DFT results

According to PET-OMAD-S (machine-learned potential), ZrOsIrAl intermetallic (F-43m) has an isotropic shear modulus μ (Hill approximation) of 105.8 GPa, a polycrystalline Young's modulus (Hill) of 273.4 GPa, a single-crystal elastic constant C11 of 347.1 GPa, a single-crystal elastic constant C12 of 156.3 GPa, a single-crystal elastic constant C44 of 113.3 GPa and an isotropic Poisson ratio (VRH) of 0.293.

At the PET-MAD-S 1.6 (machine-learned potential) level, the strontium magnesium silicide SrMgSi4 (P6/mmm) shows an isotropic shear modulus μ (Hill approximation) of 29.97 GPa, a polycrystalline Young's modulus (Hill) of 74.46 GPa, a single-crystal elastic constant C11 of 87.09 GPa, a single-crystal elastic constant C12 of 49.16 GPa, a single-crystal elastic constant C13 of 15.29 GPa and a single-crystal elastic constant C33 of 100.9 GPa.

According to PET-OMat-S (machine-learned potential), BaSrC4 (P-1) has an isotropic shear modulus μ (Hill approximation) of 10.72 GPa, a polycrystalline Young's modulus (Hill) of 29.55 GPa, a highest Gamma-point phonon wavenumber of the calculated cell of 1871 cm^-1, an enthalpy of mixing ΔH_mix from the C2/c end members BaC2 and SrC2 of 2.627 meV/atom, an isotropic Poisson ratio (VRH) of 0.378 and a polycrystalline longitudinal sound velocity of 3.954 km/s.

According to PET-OMat-S (machine-learned potential), the copper bismuth vanadium oxide CuBi2VO6 (C2/m) has an isotropic shear modulus μ (Hill approximation) of 33.30 GPa, a polycrystalline Young's modulus (Hill) of 89.92 GPa, an isotropic Poisson ratio (VRH) of 0.350, a polycrystalline longitudinal sound velocity of 4.249 km/s, a vt (polycrystal) of 2.041 km/s and an elastic Debye temperature θD of 290.1 K.

According to PET-MAD-S 1.6 (machine-learned potential), Cd2Zn2SeS3 (C2) has an isotropic shear modulus μ (Hill approximation) of 23.07 GPa, a polycrystalline Young's modulus (Hill) of 61.79 GPa, an isotropic Poisson ratio (VRH) of 0.339, a polycrystalline longitudinal sound velocity of 4.452 km/s, a vt (polycrystal) of 2.196 km/s and an elastic Debye temperature θD of 258.0 K.

According to DFT (PBEsol), zircon-type VBiO4 has an isotropic shear modulus μ (Hill approximation) of 37.11 GPa, a polycrystalline Young's modulus (Hill) of 101.1 GPa, a single-crystal elastic constant C11 of 202.0 GPa, a single-crystal elastic constant C12 of 44.87 GPa, a single-crystal elastic constant C13 of 89.16 GPa and a single-crystal elastic constant C33 of 284.5 GPa.

At the PET-OMAD-S (machine-learned potential) level, the gallium indium sulfide Ga3In2S2 (R-3m) shows an isotropic shear modulus μ (Hill approximation) of 10.09 GPa, a polycrystalline Young's modulus (Hill) of 28.58 GPa, a single-crystal elastic constant C11 of 63.59 GPa, a single-crystal elastic constant C12 of 56.69 GPa, a single-crystal elastic constant C13 of 41.56 GPa and a single-crystal elastic constant C33 of 111.8 GPa.

At the MACE-MPA-0 (machine-learned potential) level, TlCaO6Br (P312) shows an isotropic shear modulus μ (Hill approximation) of 22.57 GPa, a polycrystalline Young's modulus (Hill) of 59.91 GPa, a single-crystal elastic constant C11 of 151.7 GPa, a single-crystal elastic constant C12 of 93.26 GPa, a single-crystal elastic constant C13 of 31.48 GPa and a single-crystal elastic constant C33 of 43.57 GPa.

At the PET-OMat-S (machine-learned potential) level, the magnesium copper vanadium telluride MgCu2VTe4 (I-42m) shows an isotropic shear modulus μ (Hill approximation) of 11.61 GPa, a polycrystalline Young's modulus (Hill) of 32.16 GPa, a single-crystal elastic constant C11 of 57.98 GPa, a single-crystal elastic constant C12 of 41.27 GPa, a single-crystal elastic constant C13 of 41.38 GPa and a single-crystal elastic constant C33 of 55.91 GPa.

At the DFT (PBEsol) level, delafossite AlAgO2 (R-3m) shows an isotropic shear modulus μ (Hill approximation) of 65.29 GPa, a polycrystalline Young's modulus (Hill) of 173.8 GPa, a single-crystal elastic constant C11 of 303.8 GPa, a single-crystal elastic constant C12 of 85.94 GPa and a single-crystal elastic constant C13 of 73.51 GPa.

According to GFN1-xTB (tight binding), B3N2P (I-4m2) has an isotropic shear modulus μ (Hill approximation) of 231.2 GPa, a polycrystalline Young's modulus (Hill) of 542.7 GPa, a single-crystal elastic constant C11 of 621.3 GPa, a single-crystal elastic constant C12 of 54.79 GPa and a single-crystal elastic constant C13 of 151.3 GPa.

At the DFT (PBEsol) level, ordered Sc0.25In0.5Al0.25N (Amm2) shows an isotropic shear modulus μ (Hill approximation) of 57.87 GPa, a polycrystalline Young's modulus (Hill) of 153.8 GPa, an isotropic Poisson ratio (VRH) of 0.329, a polycrystalline longitudinal sound velocity of 6.499 km/s and a vt (polycrystal) of 3.279 km/s.